Simulation summary

We ran r2SCAN meta-GGA on the (11-20) facet of NiCo2Ti2Si4 (P-3m1, No. 164) (7.6 Å thick) and found that its electronic density of states near the Fermi level (within about 0.2 eV) is 0.608 states/eV per atom.
We ran HSE06 hybrid DFT on the (11-20) surface of Y3Sb2Se (P-3m1) (4.2 Å film) and found that its electronic density of states near the Fermi level (within about 0.2 eV) is 0.450 states/eV per atom.
When the (11-20) facet of Ga2Cu2ScMg (P-3m1, No. 164) (8.5 Å thick) is calculated with r²SCAN+D3(BJ), the electronic density of states near the Fermi level (within about 0.2 eV) is 0.454 states/eV per atom.
We ran HSE06 hybrid DFT on the (001) facet of FeHfGe (P4/nmm, No. 129) (18.7 Å thick) and found that its electronic density of states near the Fermi level (within about 0.2 eV) is 0.325 states/eV per atom.
We ran WC on ScAu5 (P-62m) and found that its electronic density of states near the Fermi level (within about 0.2 eV) is 0.500 states/eV per atom.
When the (101) facet of Hf2Ge (I4/mcm, No. 140) (4.1 Å thick) is calculated with HSE06 hybrid DFT, the electronic density of states near the Fermi level (within about 0.2 eV) is 0.505 states/eV per atom.
When La2PtCuGe4 (Amm2) is calculated with HSE06 hybrid DFT, the electronic density of states near the Fermi level (within about 0.2 eV) is 0.266 states/eV per atom.
We ran r2SCAN meta-GGA on a film, in (100) orientation, of Al2GaPdLa (t_film ≈ 9 Å, surface ∥ parent {100}_tet, Tl replacing the outermost Al) and found that its electronic density of states near the Fermi level (within about 0.2 eV) is 0.599 states/eV per atom.
When the (100) facet of FeTlSe2 (C2/m, No. 12) (15.4 Å thick) is calculated with r2SCAN meta-GGA (remark: not the ground state; doubtful), the electronic density of states near the Fermi level (within about 0.2 eV) is 0.660 states/eV per atom.
When the (001) facet of B31 NiSi (8.3 Å thick) is calculated with DFT-LDA, the electronic density of states near the Fermi level (within about 0.2 eV) is 0.467 states/eV per atom.
When Cu5Rh (C2/m, No. 12) is calculated with r²SCAN+SOC, the electronic density of states near the Fermi level (within about 0.2 eV) is 0.456 states/eV per atom.
When the (100) surface of TaTi2Si3 (P2/m) (11.2 Å film) is calculated with HSE06 hybrid DFT (remark: doubtful), the electronic density of states near the Fermi level (within about 0.2 eV) is 0.404 states/eV per atom.
We ran HISS on the (11-20) facet of Cu2NiCo (R-3m, No. 166) (4.9 Å thick) (remark: doubtful: the cells may be in different spin or electronic states, so their differences needn't come from the stated change) and found that its electronic density of states near the Fermi level (within about 0.2 eV) is 0.335 states/eV per atom, its spin polarization near E_F is 4.40 % and its largest atomic spin magnetic moment is 2.002 μ_B.
When a film, in (110) orientation, of In2Te (approx. thickness 12 Å, Tl instead of the outermost In) is calculated with DFT (PBEsol), the electronic density of states near the Fermi level (within about 0.2 eV) is 0.365 states/eV per atom.
We ran HSE06 hybrid DFT on the (10-10) facet of Bi2AuSb (R-3m, No. 166) (5.0 Å thick) and found that its electronic density of states near the Fermi level (within about 0.2 eV) is 0.173 states/eV per atom.
When the (11-20) facet of Sn3Ge4C (P3m1, No. 156) (8.1 Å thick) is calculated with HSE06 hybrid DFT, the electronic density of states near the Fermi level (within about 0.2 eV) is 0.294 states/eV per atom.
When the (100) facet of PdLaGe2Si (I4mm, No. 107) (4.4 Å thick) is calculated with rev-vdW-DF2 (remark: doubtful), the electronic density of states near the Fermi level (within about 0.2 eV) is 0.516 states/eV per atom.
When the (10-11) facet of InAu2Mg4 (R-3m, No. 166) (7.9 Å thick) is calculated with r2SCAN meta-GGA (remark: doubtful), the electronic density of states near the Fermi level (within about 0.2 eV) is 0.317 states/eV per atom.
When the (11-20) surface of PdAuSnBi (P3m1) (8.6 Å film) is calculated with DFT (PBEsol), the electronic density of states near the Fermi level (within about 0.2 eV) is 0.499 states/eV per atom.
When the (101) surface of Hf5PtZn4 (P4/mmm) (9.7 Å film) is calculated with DFT-LDA, the electronic density of states near the Fermi level (within about 0.2 eV) is 0.874 states/eV per atom.
When the (11-20) surface of Mo2CSi (P-6m2) (4.4 Å film) is calculated with MS-B86bl, the electronic density of states near the Fermi level (within about 0.2 eV) is 0.675 states/eV per atom.
When GaPd2Y2 (P4/mbm, No. 127) is calculated with DFT (PBEsol) (remark: doubtful), the electronic density of states near the Fermi level (within about 0.2 eV) is 0.525 states/eV per atom.
We ran DFT (PBEsol) on the (110) facet of Ir2La3Ca2 (C2/m, No. 12) (3.7 Å thick) and found that its electronic density of states near the Fermi level (within about 0.2 eV) is 0.937 states/eV per atom.
When Ti6Bi2N (P-3m1) is calculated with DFT (PBEsol), the electronic density of states near the Fermi level (within about 0.2 eV) is 1.116 states/eV per atom, the polycrystalline shear modulus in the Voigt-Reuss-Hill approximation is 34.54 GPa, the E_VRH is 94.77 GPa, the elastic constant C11 is 168.2 GPa, the elastic constant C12 is 105.6 GPa and the elastic constant C13 is 85.67 GPa.